Computed values

ωB97M-V//ωB97X-D3(BJ) predicts that the electron-induced heterolytic cleavage ZrHF3 → ZrF3⁺ + H⁻ in the gas phase (remark: not checked against measurements) has a thermochemical reaction threshold ΔE(0 K) of 10.28 eV. PBE0-D3(BJ)//ωB97X-D3(BJ) predicts that the gas-phase ion-pair formation e⁻ + WO2(OMe)2 → WO(OMe)2⁺ + O⁻ + e⁻ (remark: not checked against measurements) has a thermochemical reaction threshold ΔE(0 K) of 12.68 eV. ωB97M-V//ωB97X-D3(BJ) gives the gas-phase electron-impact dissociative ionization e + POCl2 → POCl⁺ + Cl + 2e (remark: not checked against measurements) a thermochemical reaction threshold ΔE(0 K) of 12.60 eV. B2GP-PLYP-D3(BJ)//ωB97X-D3(BJ) predicts that dissociative electron capture by gaseous Ru(CO)2(PH3) to form the Ru(CO)(PH3)⁻ anion and neutral CO (remark: not checked against measurements) has a thermochemical reaction threshold ΔE(0 K) of 0.99 eV. r2SCAN-D4//ωB97X-D3(BJ) predicts that the reaction CHCl(g) + e⁻ → CCl(g) + H⁻(g) (remark: not checked against measurements; a ground state's spin is unsure) has a thermochemical reaction threshold ΔE(0 K) of 2.67 eV. r2SCAN-D4//ωB97X-D3(BJ) gives the gas-phase dissociative ionization e⁻ + Te(NMe2)(OH) → Te(OH) + NMe2⁺ + 2 e⁻ (remark: not checked against measurements; a ground state's spin is unsure; the ion is taken intact, though it has a lower isomer) a thermochemical reaction threshold ΔE(0 K) of 10.38 eV. PBE0-D3(BJ)//ωB97X-D3(BJ) gives dissociative electron capture by gaseous Lu(OH)3 to form the Lu(OH)2⁻ anion and neutral OH (remark: not checked against measurements) a thermochemical reaction threshold ΔE(0 K) of 4.11 eV. B2GP-PLYP-D3(BJ)//ωB97X-D3(BJ) predicts that the gas-phase dissociative electron attachment e⁻ + Ni(MeCp)H → NiH⁻ + MeCp (remark: not checked against measurements; a ground state's spin is unsure) has a thermochemical reaction threshold ΔE(0 K) of 2.69 eV. ωB97M-V//ωB97X-D3(BJ) gives H atom elimination from SeH(NH2) upon gas-phase electron capture to leave the Se(NH2)⁻ anion (remark: not checked against measurements) a thermochemical reaction threshold ΔE(0 K) of 1.46 eV. ωB97M-V//ωB97X-D3(BJ) predicts that the electron-induced fragmentation of a free Mo(C2H4) molecule into a singly charged molybdenum cation, neutral C2H4 and 2 outgoing electrons (remark: not checked against measurements) has a thermochemical reaction threshold ΔE(0 K) of 7.62 eV. CCSD(T)//ωB97X-D3(BJ) predicts that the gas-phase dipolar dissociation e⁻ + YCl3(PH3) → YCl3⁻ + PH3⁺ + e⁻ (remark: not checked against measurements) has a thermochemical reaction threshold ΔE(0 K) of 9.11 eV. r2SCAN-D4//ωB97X-D3(BJ) predicts that the gas-phase dissociative ionization e⁻ + TiF(NMe2) → Ti(NMe2) + F⁺ + 2 e⁻ (remark: not checked against measurements; a ground state's spin is unsure) has a thermochemical reaction threshold ΔE(0 K) of 24.10 eV. B2GP-PLYP-D3(BJ)//ωB97X-D3(BJ) predicts that the gas-phase dissociative electron attachment e⁻ + SiF3(OtBu) → SiF3⁻ + OtBu (remark: not checked against measurements) has a thermochemical reaction threshold ΔE(0 K) of 3.21 eV. PBE0-D3(BJ)//ωB97X-D3(BJ) predicts that the gas-phase dissociative electron attachment e⁻ + YCl2(SMe) → YCl(SMe)⁻ + Cl (remark: not checked against measurements) has a thermochemical reaction threshold ΔE(0 K) of 4.12 eV. B2GP-PLYP-D3(BJ)//ωB97X-D3(BJ) gives the process InCl2I(g) + e⁻ → InClI(g) + Cl⁺(g) + 2e⁻ (remark: not checked against measurements) a thermochemical reaction threshold ΔE(0 K) of 16.44 eV. ωB97M-V//ωB97X-D3(BJ) predicts that the gas-phase dissociative ionization e⁻ + RhCp(thf) → RhCp⁺ + THF + 2 e⁻ (thf: tetrahydrofuran) (remark: not checked against measurements) has a thermochemical reaction threshold ΔE(0 K) of 7.32 eV.